Calculated properties

free-standing pentagonal PdS2 ML with Ag on one Pd site by r2SCAN+rVV10 + spin-orbit coupling (remark: such values missed their lab check) → E(+/0) - E_VBM -0.05 eV, E_CBM - E(+/0) 1.46 eV, (+1/0) transition level referenced to vacuum -5.79 eV, E(0/-) - E_VBM 1.40 eV, E_CBM - E(0/-) 0.01 eV, (0/-1) transition level referenced to vacuum -4.35 eV
IGZO (P2/m), nitrogen–tin defect pair (N(O)–Sn(In)), cation-ordered model, In site with 6 nearest-neighbour O averaging 2.19 Å, O site with 1 Ga and 3 In nearest neighbours averaging 2.15 Å, net spin moment 1 μB for charge +1 and 0 μB for charge 0 by DD-r2SCAN (remark: the pair isn't bound at some charges) → E(+/0) - E_VBM 1.64 eV, E_CBM - E(+/0) 2.44 eV
monoclinic HfO2 (P21/c), interstitial W, net spin 1 μB at charge +5 and 0 μB at charge +4 by DD-r2SCAN (remark: the spin is unsure; an unsure charge correction) → E(5+/4+) - E_VBM 2.32 eV, E_CBM - E(5+/4+) 4.26 eV
ordered AlSb0.5As0.5 (P-4m2), aluminum-site rhodium, chemically ordered alloy by r2SCAN+rVV10 with HSE06 band edges (remark: spin-orbit coupling matters here, and is left out; less sure for a partly filled d or f shell) → E(+/0) - E_VBM 0.34 eV, E_CBM - E(+/0) 0.99 eV, E(0/-) - E_VBM 1.17 eV, E_CBM - E(0/-) 0.17 eV
2Cl_S (adjacent sites, opposite S planes) in freestanding 1L 2H-WS2 by r2SCAN+rVV10 + spin-orbit coupling (remark: such values missed their lab check) → E(0/-) - E_VBM 1.68 eV, E_CBM - E(0/-) 0.03 eV, (0/-1) transition level referenced to vacuum -4.04 eV
silicon-I, nitrogen–zinc defect pair (N(Si)–Zn(Si)), spin-polarized, total moment 1 μB at charge state 0 and 0 μB at charge state -1 by hybrid DFT (HSE06) → E(0/-) - E_VBM 0.26 eV, E_CBM - E(0/-) 0.88 eV
ZB gallium arsenide, selenium–vacancy defect pair (Se(As)–Vac(As)), spin-polarized, total moment 0 μB at charge state +2 and 1 μB at charge state +1 by DFT (r2SCAN) (remark: one charge is never the lowest (negative U); the pair isn't bound at some charges; this method missed its lab check) → E(2+/+) - E_VBM 0.32 eV, E_CBM - E(2+/+) 0.64 eV
MgZnSe2 (P-4m2), Ag on Zn's site, an ordered alloy by DD-RSH-CAM (remark: less sure for a partly filled d or f shell; a lower state may be missing; a charge may not be stable; this method missed its lab check) → E(+/0) - E_VBM 0.28 eV, E_CBM - E(+/0) 3.47 eV
B-niobium pentoxide (C2/c), tungsten interstitial by hybrid DFT (HSE06) (remark: a lower state may be missing; spin-orbit coupling matters here, and is left out; less sure for a partly filled d or f shell; a charge may not be stable; the host's gap is unsure; the guest may have taken a host atom's site; this method missed its lab check) → E(5+/4+) - E_VBM 2.83 eV, E_CBM - E(5+/4+) 1.25 eV
ZrSiO4 (I41/amd), interstitial Cl by DD-RSH-CAM (remark: a lower state may be missing; the carriers may be the host's own; a charge may not be stable; this method missed its lab check) → E(-/2-) - E_VBM 7.12 eV, E_CBM - E(-/2-) 0.88 eV
titanium adatom on a single layer of TiS3 in vacuum, with no substrate by r2SCAN+rVV10 + spin-orbit coupling (remark: depends on the cell's size; such values missed their lab check) → E(2+/+) - E_VBM -0.37 eV, E_CBM - E(2+/+) 0.89 eV, (+2/+1) transition level referenced to vacuum -5.96 eV
rutile MgF2 (P42/mnm), Rh on Mg's site by G0W0 from r2SCAN + r2SCAN relaxation energies (remark: less sure for a partly filled d or f shell; an unsure finite-size correction; the carriers may be the host's own; a charge may not be stable; the host's gap may be too narrow; not converged with the cell's size; not checked against measurements) → E(2+/+) - E_VBM 2.40 eV
ordered Ga0.5Al0.5Sb (P-4m2), antimony-site bromine, chemically ordered alloy by DD-RSH-CAM (remark: spin-orbit coupling matters here, and is left out) → E(2+/0) - E_VBM 0.76 eV, E_CBM - E(2+/0) 0.40 eV
C (Fd-3m), Be on C's site next to a vacancy of C, net spin 0 μB at charge 0 and 1 μB at charge -1 by DFT (r2SCAN) (remark: this method missed its lab check) → E(0/-) - E_VBM 1.60 eV, E_CBM - E(0/-) 2.75 eV
normal spinel magnesium aluminate, magnesium-site ruthenium by DD-RSH-CAM (remark: less sure for a partly filled d or f shell; the carriers may be the host's own; a charge may not be stable; the host's gap may be too wide) → E(4+/3+) - E_VBM 0.92 eV, E_CBM - E(4+/3+) 8.31 eV, E(3+/2+) - E_VBM 1.54 eV, E_CBM - E(3+/2+) 7.69 eV
zinc-blende gallium phosphide, gallium-site rhodium, spin magnetic moments of 2 and 3 μB in charge states 0 and -1, respectively, metastable in charge state 0 by HISS (remark: this method missed its lab check) → E(0/-) - E_VBM 0.95 eV, E_CBM - E(0/-) 1.60 eV
α-alumina, yttrium–oxygen defect pair (Y(Al)–O(i)), lowest-energy structure taken separately for each charge by DFT (r2SCAN) (remark: not checked against measurements) → E(+/0) - E_VBM 0.60 eV, dε(+1/0)/dP, referenced to the VBM 7 meV/GPa, rate of change with pressure of EC − ET for the (+1/0) level 43 meV/GPa
BN (F-43m), K on B's site by r2SCAN with HSE06 band edges (remark: not converged with the cell's size; may be too deep; the host's gap may be too narrow) → E(2+/+) - E_VBM 1.05 eV, E_CBM - E(2+/+) 4.74 eV
monoclinic zirconia, oxygen-site selenium, 4-fold Zr-coordinated O site, mean distance 2.21 Å, total magnetic moment 1 μB for q = +5 and 0 μB for q = +4 by HISS (remark: it has rearranged away from the named sites; one charge is never the lowest (negative U); an unsure charge correction; the host itself traps this carrier about as well; this method missed its lab check) → E(5+/4+) - E_VBM 0.63 eV, E_CBM - E(5+/4+) 5.51 eV
rhombohedral barium titanate, titanium-site palladium by DD-RSH-CAM (remark: less sure for a partly filled d or f shell; a lower state may be missing) → E(2-/3-) - E_VBM 3.97 eV, E_CBM - E(2-/3-) 1.22 eV
hexagonal lanthanum oxide (P-3m1), germanium–nitrogen defect pair (Ge(La)–N(O)), lowest-energy structure taken separately for each charge by DD-r2SCAN (remark: not checked against measurements) → E(3+/2+) - E_VBM 2.20 eV, dε(+3/+2)/dP, referenced to the VBM -36 meV/GPa, rate of change with pressure of EC − ET for the (+3/+2) level 39 meV/GPa
Co_Mo–H_ad complex in free-standing monolayer 2H-MoS2 by r2SCAN+rVV10 + spin-orbit coupling (remark: such values missed their lab check) → E(0/-) - E_VBM 1.30 eV, E_CBM - E(0/-) 0.43 eV, (0/-1) transition level referenced to vacuum -4.82 eV, E(-/2-) - E_VBM 2.23 eV, E_CBM - E(-/2-) -0.50 eV, (-1/-2) transition level referenced to vacuum -3.89 eV
silicon carbodiimide nitride (Aea2), nickel interstitial by r2SCAN with HSE06 band edges (remark: a lower state may be missing; less sure for a partly filled d or f shell; a charge may not be stable; an unsure finite-size correction; the carriers may be the host's own; the host's gap may be too narrow) → E(2-/3-) - E_VBM 5.73 eV, E_CBM - E(2-/3-) 0.04 eV
F_Se in free-standing monolayer 2H-WSe2 under 2% biaxial tensile strain by r2SCAN+rVV10 (remark: the carrier is lower when delocalised; such values missed their lab check) → E(0/-) - E_VBM 1.82 eV, E_CBM - E(0/-) -0.36 eV, (0/-1) transition level referenced to vacuum -3.62 eV
ordered Mg0.75Cd0.25Te (P-43m), cadmium-site phosphorus, chemically ordered alloy by DD-RSH-CAM (remark: spin-orbit coupling matters here, and is left out; a charge may not be stable) → E(3+/2+) - E_VBM 0.10 eV, E_CBM - E(3+/2+) 3.26 eV, E(+/0) - E_VBM 1.80 eV, E_CBM - E(+/0) 1.56 eV, E(0/-) - E_VBM 1.89 eV, E_CBM - E(0/-) 1.46 eV
ferroelectric lithium tantalate (R3c), lithium-site cobalt by r2SCAN with HSE06 band edges (remark: less sure for a partly filled d or f shell; an unsure finite-size correction; the carriers may be the host's own; a charge may not be stable; the host's gap is unsure; this method missed its lab check) → E(5+/4+) - E_VBM 0.59 eV, E_CBM - E(5+/4+) 4.85 eV
alpha-quartz silica (P3221), sulfur–tin defect pair (S(O)–Sn(Si)), spin-polarized, total moment 1 μB at charge state +1 and 0 μB at charge state 0 by hybrid DFT (HSE06) → E(+/0) - E_VBM 1.35 eV, E_CBM - E(+/0) 6.47 eV
wurtzite GaN (P63mc), Ca on Ga's site next to P on N's site, in its lowest form at each charge by DD-r2SCAN (remark: its two charges lie on unlike sites or axes; not checked against measurements) → E(+/0) - E_VBM 1.12 eV, dε(+1/0)/dP, referenced to the VBM 3 meV/GPa, rate of change with pressure of EC − ET for the (+1/0) level 35 meV/GPa
2H-molybdenum diselenide, molybdenum-site rhodium by DD-RSH-CAM (remark: less sure for a partly filled d or f shell) → E(+/0) - E_VBM 0.36 eV, E_CBM - E(+/0) 1.03 eV, E(0/-) - E_VBM 0.91 eV, E_CBM - E(0/-) 0.48 eV
zinc-blende ZnS (F-43m), B on Zn's site by hybrid DFT (HSE06) (remark: a charge may not be stable; the host's gap may be too narrow; this method missed its lab check) → E(+/0) - E_VBM 3.18 eV, E_CBM - E(+/0) 0.20 eV, E(0/-) - E_VBM 3.26 eV, E_CBM - E(0/-) 0.12 eV
luzonite Ga0.75Al0.25As (P-43m), arsenic-site iodine, chemically ordered alloy by hybrid DFT (HSE06) → E(2+/0) - E_VBM 1.44 eV, E_CBM - E(2+/0) 0.23 eV
interstitial La atom in normal-density a-SiO2 generated by bond switching, energetically preferred site of each cell, arithmetic mean over cells by DFT (r2SCAN) (remark: not checked against measurements; the glass is a bond-switching model) → E(3+/2+) - E_VBM 2.19 eV, E(2+/+) - E_VBM 2.54 eV, E(+/0) - E_VBM 5.02 eV